DFT results

We ran PBEsol+D3(BJ) on BaFGaO4Pb2 (I4/mcm, #140) (remark: doubtful: it includes the strain energy of another functional's geometry) and found that its enthalpy of formation is -2.08 eV/atom. When Ir2RhTe8 (P-1, #2) is calculated with HSE06 (remark: doubtful: it includes the strain energy of another functional's geometry), the enthalpy of formation is -0.43 eV/atom. We ran TM on Au4Ga4Ni3PdPt4 (I4mm, #107) (remark: doubtful: it includes the strain energy of another functional's geometry) and found that its enthalpy of formation is -0.33 eV/atom. When AsIn3NSb (Cm, #8) (Cm configuration, 67% heteroatomic pairs) is calculated with LDA (remark: doubtful: it includes the strain energy of another functional's geometry), the enthalpy of formation is -0.02 eV/atom. When CGaMo2 (R3m, #160) is calculated with PET-OMAD-S (machine-learned potential), the enthalpy of formation is -0.19 eV/atom. When Cu7W (Fm-3m, #225) is calculated with LDA (remark: doubtful: it includes the strain energy of another functional's geometry), the enthalpy of formation is 0.35 eV/atom. When HfZrTi2As2 (Cmmm) is calculated with vdW-DF-cx (remark: doubtful: it includes the strain energy of another functional's geometry), the enthalpy of formation is -1.00 eV/atom. When AlNiPdSiSr (Pma2, #28) is calculated with MACE-MPA-0 (machine-learned potential), the enthalpy of formation is -0.63 eV/atom. When BiSe4V (Pnna, #52) is calculated with SevenNet-l3i5 (machine-learned potential), the enthalpy of formation is -0.28 eV/atom. We ran r2SCAN+rVV10 on Ba2Ga2MnO6 (R-3m, #166) and found that its enthalpy of formation is -2.34 eV/atom. When NbSe8W3 (Imm2, #44) is calculated with rev-vdW-DF2, the enthalpy of formation is -0.63 eV/atom. We ran MACE-MPA-0 (machine-learned potential) on C2N4O4S3 (C2/c) (remark: doubtful: it includes the strain energy of another functional's geometry) and found that its enthalpy of formation is 0.07 eV/atom. We ran LDA on Mn2IrCo2PtAl2 (P-4m2) (remark: doubtful: it includes the strain energy of another functional's geometry) and found that its enthalpy of formation is -0.43 eV/atom. When AsCaCuF (P4/nmm, #129) is calculated with TM (remark: doubtful: it includes the strain energy of another functional's geometry), the enthalpy of formation is -1.80 eV/atom. When Cu3PtZn (C2/c) is calculated with HSE06, the enthalpy of formation is -0.24 eV/atom. When Ru2NiPtSi2 (P4/mmm) is calculated with rMS-RPBEl, the enthalpy of formation is -0.34 eV/atom. When CoCsS2 (R3m, #160) is calculated with rVV10, the enthalpy of formation is -0.71 eV/atom. When CuRu2Zr3 (Cmmm, #65) is calculated with PBEsol, the enthalpy of formation is -0.46 eV/atom. We ran PBEsol on BaFe4GdO7 (I-4, #82) and found that its enthalpy of formation is -1.82 eV/atom. When Sc2BiSb (P-6m2) is calculated with r²SCAN, the enthalpy of formation is -1.00 eV/atom. We ran optB88-vdW on Mo2NbTe6 (C2/m, #12) (remark: doubtful: it includes the strain energy of another functional's geometry) and found that its enthalpy of formation is -0.18 eV/atom. We ran r2SCAN+rVV10 on ZrCrP (Pnma) and found that its enthalpy of formation is -1.04 eV/atom. When Ni6SnZn (P-6m2, #187) is calculated with PBEsol, the enthalpy of formation is -0.16 eV/atom. When CuHf2Sb3 (P-4m2) is calculated with MACE-MPA-0 (machine-learned potential), the enthalpy of formation is -0.37 eV/atom. We ran r²SCAN on NbTeSe (P-3m1) (remark: doubtful: it includes the strain energy of another functional's geometry) and found that its enthalpy of formation is -0.71 eV/atom. When HfZr3Mo2Si4 (Imma) is calculated with PET-OMat-S (machine-learned potential), the enthalpy of formation is -0.79 eV/atom. We ran r²SCAN on Ge4Ni4Y3 (Immm, #71) and found that its enthalpy of formation is -0.76 eV/atom. We ran vdW-DF-cx on C7H5NO5 (P-1) (remark: doubtful: it includes the strain energy of another functional's geometry) and found that its enthalpy of formation is -0.39 eV/atom. When ordered Hf0.5Zr0.5CoB3 (C2/m, #12) is calculated with OFR2 (remark: doubtful: it includes the strain energy of another functional's geometry), the enthalpy of formation is -0.69 eV/atom. When Ag6BiCo3Sn2 (P3m1, #156) is calculated with HSE06 (remark: doubtful), the enthalpy of formation is 0.09 eV/atom. When CsErO2 (R-3m, #166) is calculated with r²SCAN (remark: doubtful: it includes the strain energy of another functional's geometry), the enthalpy of formation is -2.81 eV/atom. When Ag8Al (I4/mmm) is calculated with r2SCAN+SOC, the enthalpy of formation is -0.01 eV/atom.